First-principles data

L12 La₃In (Pm3̄m), neutral vacancy on the In sublattice (V(In)), 32-site supercell, μ_In at the In-rich limit / LDA (remark: doubtful: it includes the strain energy of another functional's geometry) / formation energy: 2.95 eV
Li₂BaMgP₂O₈ (P3̄) / PBEsol+D3 / formation enthalpy: -2.79 eV atom⁻¹
MnFeNi2 (I-4m2), (100) surface, 7.1 Å film / MACE-MPA-0 (machine-learned potential) / γ_surf: 2.35 J m-2
Zr₂InC MAX phase, neutral vacancy on the Zr sublattice (V(Zr)), 32-atom supercell, referenced to the pure elements / PET-MAD-S 1.6 (machine-learned potential) / formation energy: 4.68 eV
MgZnSe2 (P63mc) / vdW-DF-cx (remark: doubtful: it includes the strain energy of another functional's geometry) / formation enthalpy: -0.93 eV atom⁻¹
disilicon dinitride oxide (Si₂N₂O) (Cmc2₁), neutral vacancy on the Si sublattice (V(Si)), simulation box of 30 atoms / PBE+D4 / total spin magnetic moment of the cell: 4 μB / maximum spin magnetic moment on a single atom: 0.962 μB
CuGaGe2O6 (R3), neutral O vacancy (4-fold site), 40-atom cell / r2SCAN / DOS near EF (about ±0.4 eV): 0.142 states/eV per atom
In₄Te₂SeS (P3m1), Br-for-Se substitution (Br(Se)), 1 in every 4 substituted / optB86b-vdW / calculated electronic gap between occupied and empty levels: 0.000 eV
SbNbSe₄, nanosheet, in-plane strain εxx = εyy = +3% / r2SCAN / work function: 5.53 eV
TaVO₅ (P2₁/m), (010) facet, 9.3 Å thick film / rSCAN (remark: doubtful: it includes the strain energy of another functional's geometry) / γ_surf: 0.78 J m-2
Be₃ZnSSe₃ (R3m) / MACE-MPA-0+D3(BJ) (machine-learned potential) / elastic stiffness constant C44: 38.17 GPa
Mg5ZnO6 (C2/m), (100) surface, 12.8 Å film / MACE-MPA-0+D3(BJ) (machine-learned potential) / γ_surf: 1.17 J m-2
magnesium monoxide (MgO), thin (001)-oriented layer, ca. 8 Å thick, outermost oxygen exchanged for tellurium / LDA / DOS near EF (about ±0.2 eV): 0.304 states/eV per atom
alpha-sodium vanadium trioxide, (001) facet, 11.1 Å thick film / PBEsol / electron affinity (EA): 3.87 eV
ordered Ta₀.₅Nb₀.₅P (Imm2), Ti-for-Ta substitution (Ti(Ta)), 1 in every 9 substituted / PBEsol / calculated electronic gap between occupied and empty levels: 0.000 eV
InAlSe3 (R3c) / PBEsol / mean atomic volume: 22.7 Å3/atom
zinc blende gallium(III) antimonide, (110) facet, 8.8 Å thick film / PBE+D3 / electron affinity (EA): 4.02 eV; vs observed: electron affinity = 4.06 eV (single crystal, (110) face, photoelectric threshold minus gap)
ordered InSe₀.₅S₀.₅ (P3̄m1) / PBE+D3(BJ)-ATM (remark: without LO-TO splitting) / maximum zone-center phonon frequency (no LO-TO splitting): 271 1/cm
HfNb₂CN₂ (Immm), (001) facet, 9.4 Å thick film / PBEsol / work function: 3.25 eV
TaMoS₄ (Pmmn) / r2SCAN+rVV10 (remark: doubtful) / DOS near EF (about ±0.4 eV): 0.381 states/eV per atom
Ca₃SSe₂ (P6̄m2), (112̄0) facet, 8.2 Å thick film / PBE / γ_surf: 0.68 J m-2
ZrHfCN (R3m) / PBEsol / DOS near EF (about ±0.4 eV): 0.242 states/eV per atom
zinc(II) chloride (ZnCl₂) (R3̄m), nanosheet, 4 layers thick / HSE06@PBE / calculated band gap Eg: 5.71 eV
In3GaSe4, sheet / HSE06 (remark: doubtful) / electron affinity (EA): 3.96 eV